First-principles data

compound  symmetry  system  functional  remark  result
single gas-phase pair of neutral Na and Sn atoms  -  lowest-energy state found, with respect to the isolated atoms  scalar-relativistic r²SCAN  not checked against measurements; the basis may hold a barely bound electron too tightly  interatomic potential at 0.2 Å 9926.7 eV
low-cristobalite SiO2(101) carrying 4.9 Si-H moieties per nm²  -  reaction Si-H* + SiMe3(NMe2) → Si-SiMe3* + HNMe2 (SiMe3(NMe2) = (dimethylamino)trimethylsilane), in-plane cell area 1.63 nm²  optB88-vdW//r²SCAN+rVV10  r2SCAN+rVV10 missed its lab check on barriers  Ea from the adsorbed state 1.81 eV; apparent activation energy relative to the separated reactants 1.22 eV
HfZrO4 (hafnium zirconium oxide)  Pc, #7  hydrogen interstitial complexed with a hafnium-site vacancy, polar orthorhombic phase, Hf and Zr in alternate (001) planes, charge -1, atom: Hf with 6 O at 2.00 to 2.24 Å, 3.8 Å from the defect  PBEsol ΔSCF on r²SCAN geometries  such values missed their lab check, which had only other elements; the frozen core may make Hf's shifts 10 to 20% too large  Hf 4f binding energy shift with respect to the pristine bulk -0.02 eV
monoclinic HfO2  P21/c  interstitial C, net spin 1 μB at charge +3 and 0 μB at charge +2, in a metastable form at charge +3  DFT-r2SCAN  one charge is never the lowest (negative U)  generalised configuration coordinate offset ΔQ between the +3 and +2 charge states 2.81 amu^½ Å; peak atomic displacement for the +3/+2 charge-state pair 0.15 angstrom
amorphous sp²-BN  -  one Kr atom, in the ring of 9 B and 9 N forming one cell's limiting constriction, whose centre lies 2.07 Å from the nearest atom of the undistorted network, shortest contact 2.60 Å for Kr···N  PBE0-D3(BJ) on r²SCAN+rVV10 geometries  not checked against measurements; the glass is a bond-switching model; bonds of the glass change  bottleneck energy of the easiest permeation path through the glass, relative to the permeant in vacuum 1.99 eV; diffusion activation energy ED (maximum along the most favourable pathway through the glass, measured from the most stable site) 1.92 eV
InGaZnO4 in the amorphous phase  -  Zn atom (bonded to 4 O and 1 H; to 4 O without the defect; 1.65 Å from the defect) at an O vacancy holding two H (charge 0; as two H on metals; the missing O was bonded to 1 Ga and 2 Zn; nearest metals Zn at 1.5 Å, Zn at 2.7 Å, Zn at 2.8 Å, Zn at 3.5 Å and Ga at 3.5 Å)  LAK on r²SCAN geometries  such values missed their lab check; a learned potential made the glass; the structure isn't a minimum in HSE06; includes a lasting rearrangement of the glass; the sign means little, as η is near 1  ⁶⁷Zn quadrupole coupling constant (C_Q) -16.3 MHz
reaction IrCp(CO)2(g) + 29/4 O2(g) → Ir(s) + 7 CO2(g) + 5/2 H2O(g)  -  -  ωB97M(2) with measured sublimation enthalpies  the same calculation in ωB97M-V missed its lab check  ΔHr at 298 K -31.84 eV
unsupported 5-cation-layer ZrO2 (-111) slab cleaved from the monoclinic P21/c phase  -  clean surface, 1×2 supercell  PBEsol on r²SCAN+rVV10 geometries  not checked against measurements  surface formation energy (mean of both faces) 1.08 J/m^2; total energy relative to the bulk m-phase (P21/c) 299.6 meV per cation; magnitude of the vacuum-level offset between the two faces 0.00 eV
C2H4(ads) → 2 CH2(ads) on CoSi2(111) with Si termination  -  -  r²SCAN+rVV10//rev-vdW-DF2  the same calculation in rev-vdW-DF2 missed its lab check; the barrier may be too low, as DFT didn't follow the whole path  activation barrier relative to the adsorbed reactant 0.71 eV; transition-state energy referenced to the vapor-phase reactant -0.37 eV
H in place of N at the 180° domain wall on (10-10) in wurtzite AlN  -  the zigzag inversion boundary IDB*, charge +2, one defect per 93 Å² of wall  r²SCAN on r²SCAN+rVV10 geometries  not checked against measurements; uncorrected for its images' field, which can attract the wall  Eb to the domain wall (positive if attractive) 0.519 eV; magnitude of the defect energy difference between the two domains 0.000 eV
gaseous GeMe(vinyl)⁺  -  doublet, cation of: methyl(vinyl)germanium  ωB97X-D3(BJ)  -  stockholder (Hirshfeld) charge on Ge 0.69 e; total Hirshfeld charge of the methyl group 0.13 e; Hirshfeld partial charge on the CH=CH2 group 0.18 e; Hirshfeld Nα − Nβ for the Ge atom 0.69; sum of Hirshfeld atomic spin populations over the methyl ligand 0.16; vinyl Hirshfeld spin population 0.14
bare β-Ga2O3(010) surface  -  reaction MoO2Cl2 → MoO2Cl* + Cl* (dissociative adsorption), in-plane supercell area 1.37 nm²  ωB97M-V//r²SCAN+rVV10  not checked against measurements  adsorption energy of the reactant before it reacts (negative values mean binding) -3.24 eV; overall reaction energy, from the separated reactants to the product -3.43 eV; reaction energy at the most stable site found, from separated reactants to product -4.62 eV
the reaction Rh(acac)3* → Rh(acac)2* + acac* on Rh(111) precovered with 7.6 H per nm²  -  1.57 nm² cell, acac: acetylacetonate  harmonic transition-state theory on r²SCAN+rVV10//rev-vdW-DF2  the same calculation in rev-vdW-DF2 missed its lab check on clean surfaces' barriers; the energy of spin polarization is rev-vdW-DF2's; any barrier to entering the layer is left out; no saddle, and the path may rise further; the slab's lower magnetic state isn't used; may be too fast, as any rise to the separated fragments isn't counted  common logarithm of the reaction probability per surface collision from the gas phase at 300 °C, layer blocking not included 0.0
a-Al2O3 (7.2 OH/nm²)  -  tricarbonyl(trimethylenemethane)ruthenium adsorbed on a full inhibitor layer of aniline (bound by aniline + OH* → C6H6N* + H2O; 4.5 per nm²), in-plane cell area 1.11 nm²  rev-vdW-DF2//r²SCAN+rVV10  not checked against measurements; one patch of a glass that a learned potential made; the slab has a lower form  adsorption energy for molecular (undissociated) adsorption, negative if favorable -0.42 eV
clean Si(100)-p(2×2) surface with asymmetric dimers  -  S atom (bonded to 2 Si of the surface) of adsorbed atomic S, adsorption density 0.85 nm⁻²  HSE06 ΔSCF on r²SCAN+rVV10 geometries  its lab check passed, but had no case like this  S 2p3/2 binding energy (referenced to the vacuum level of the adsorbate-free surface, calibrated to one measured line) 166.55 eV
Ag at the Cu/β-Si3N4 coincidence phase boundary, (111) plane of Cu against (0001) plane of β-Si3N4  -  solute coverage 1 atom per 0.50 nm², 9:1 coincidence cell, 0° rotation, Si3N4 strained -0.3% and -0.3%  RPBE  not checked against measurements; an idealized interface, with no sites tried inside the Si3N4  ΔE_seg for the most stable segregation site, bulk Cu substitutional reference (negative = attractive) -0.26 eV
gas-phase NH2⁺ formation via e⁻ + SiF2(NH2) → SiF2 + NH2⁺ + 2e⁻  -  -  PBE0-D3(BJ)//ωB97X-D3(BJ)  not checked against measurements  thermochemical reaction threshold ΔE(0 K) 13.75 eV
the gas-phase dissociative electron attachment e⁻ + TaCl2(NH2) → TaCl2 + NH2⁻  -  -  CCSD(T)//ωB97X-D3(BJ)  not checked against measurements; a ground state's spin is unsure  thermochemical reaction threshold ΔE(0 K) 3.67 eV
thermal Ru ALD on Ru(10-15) using sequential pulses of (ethylbenzene)(1,3-butadiene)Ru(0), O2 and H2  -  doses: 10 Pa for 2 s then 100 Pa for 10 s then 100 Pa for 10 s, with 5 s purges, PhEt: ethylbenzene  a mean-field microkinetic model on optB88-vdW//rev-vdW-DF2 (worse than guessing on published processes)  this model missed its lab check; every site acts as a step edge in the model; the precursor already loosens a ligand as it lands; the model has no sink for the precursor's carbon, so any that stays limits growth; self-limited growth; growth that counts as self-limited may still rise with the dose  net areal density of Ru atoms added per cycle at 100 °C 25 atoms/nm²; net areal density of Ru atoms added per cycle at 200 °C 5.2 atoms/nm²; net areal density of Ru atoms added per cycle at 300 °C 5.2 atoms/nm²; net areal density of Ru atoms added per cycle at 400 °C 3.1 atoms/nm²
LaB2C2  P4/mbm, #127  r2SCAN lattice parameters and atomic positions  PBEsol + Boltzmann transport with a constant mean free path  the same calculation in r2SCAN missed its lab check  ordinary low-field Hall coefficient RH for B ∥ a at 295 K (negative for electrons) -2.85 ×10⁻¹⁰ m³/C; weak-field ordinary Hall constant at 295 K for a c-axis field (positive if hole-like) -3.12 ×10⁻¹⁰ m³/C; ordinary ⟨RH⟩ (295 K, B → 0, orientation average) -2.94 ×10⁻¹⁰ m³/C
Zr  P63/mmc, #194  Se on Zr's site at the I2 stacking fault on (0001)  DFT-r2SCAN  not checked against measurements  segregation energy at the site closest to the fault plane (negative = bound) -0.550 eV
amorphous phase of In-Ga-Zn-O with 1:1:4 cation stoichiometry  -  O atom (of a hydroxyl; neighbours Zn at 2.00 Å (which has 4 O), Zn at 2.03 Å (4 O), Zn at 2.08 Å (6 O); H at 1.002 Å; 1.0 Å from the defect) at interstitial H (charge +1; as a hydroxyl; nearest metals Zn at 2.4 Å, Zn at 2.4 Å, Zn at 2.5 Å, Zn at 2.7 Å and Zn at 2.8 Å), 1 eV broadening applied, energy calibrant: measured ZnO peak  r²SCAN with a full core hole  not checked against measurements; a learned potential made the glass  O K-edge σ_abs at peak 1 of 2 1.72 Mb; σ_peak (O K-edge, 2nd of 2 peaks) 0.39 Mb
perovskite modification of BaTiO3  -  film orientation: (001), biaxial strain: -2%, SG: P4mm  r²SCAN+rVV10  not checked against measurements  effective number of nearest neighbors around Ti 5.2; maximum atomic displacement of Ti relative to its ideal position 0.20 angstrom; maximum atomic displacement of O relative to its ideal position 0.04 angstrom
loss of NO from Mo(CO)2(NO) to give Mo(CO)2 in the gas phase  -  -  r²SCAN-D4//ωB97X-D3(BJ)  not checked against measurements; a ground state's spin is unsure  energy required to break the bond at T = 0 K 3.17 eV
bare TiN(100) slab  -  MoCl5 adsorbed on a full inhibitor layer of 1,2,4-triazole (bound by triazole → C2H2N3* + ½ H2; 5.6 per nm²), less one molecule per cell,, 10 Pa gas pressure, 1.78 nm² cell  transition-state theory on rev-vdW-DF2//r²SCAN+rVV10  not checked against measurements; with estimated vibrations  lg θeq for molecular adsorption at 400 °C, with no reactions considered -5.8
Au-Al compound AuAl2  Fm-3m, #225  F trapped at a vacancy of Al, fluorine with 1 Al in its first coordination shell  PBEsol on rescaled r²SCAN geometries  not checked against measurements; it has a very soft mode at the vacancy, so its vibrations are rough  trapping energy of interstitial fluorine at the vacancy (positive if trapping is favourable, including r2SCAN zero-point energy) 0.90 eV
CaTiO3-based perovskite alloy with 4 Y on the Ca sublattice and 4 Al on the Ti sublattice per 8 formula units  -  space group P1, single quasi-random configuration, relaxed stress-free cell, referred to pseudocubic axes a ≤ b ≤ c  DFT (LDA)  the same calculation in r2SCAN+rVV10 missed its lab check; the perovskite cell's tilts and polarity may come from its cation order; the cell is polar, so this may be a frozen ferroelectric's response  soft-mode frequency along the a axis 201 1/cm; soft-mode frequency ωs in the b direction 189 1/cm; polar soft-mode frequency ωSM along c 182 1/cm; ratio of the soft-mode dielectric strength to the ionic permittivity along a 0.31; relative contribution of the soft mode to the lattice dielectric constant along b 0.11; Δε_soft/ε_ion along c 0.12
a Si vacancy near the interface of Si3N4 on Si(001)  -  5.5 Å into the Si from interface 2, at a site bonded to 4 Si  TASK  one site in one model; one charge is only metastable; the same calculation in HSE06 missed its lab check  trap energy ET − EV for the -1/-2 transition, referenced to the Si valence band 1.16 eV
the gas-phase reaction MoOCl4 + Si(OH)2(OSiH3)2 → Mo(OSi(OH)(OSiH3)2)(OH)Cl4  -  second reactant: a molecular model of a geminal silanol; surface modeled: silica  r²SCAN-D4//ωB97X-D3(BJ) (ωB97X-V for some structures)  not checked against measurements  singlet TS enthalpy relative to isolated reactants (T = 298 K) 66.6 kJ mol⁻¹
single Ni atom on free-standing graphene with a single C vacancy (biaxial tension, 4%)  -  -  r²SCAN+rVV10  not checked against measurements; leaving the opening costs more  penetration barrier through the sheet from the landing site 1.10 eV
gas-phase reaction AlCl2(Me-amd) → AlCl(Me-amd) + Cl  -  Me-amd: N,N'-dimethylacetamidinato  PBE0-D3(BJ)  not checked against measurements; a structure keeps a stray imaginary mode  ΔH_diss(298 K) of the bond 507.5 kJ mol⁻¹; reaction entropy ΔSr (298 K, 1 bar) 135 J/(mol K)
periodic bulk crystal of InF3  R-3c  etch reaction InF3(s) + 3 HI(g) → InI3(g) + 3 HF(g)  ωB97M-V//r²SCAN+rVV10  only r2SCAN+rVV10 has a lab check's verdict  overall reaction energy per removed atom 0.59 eV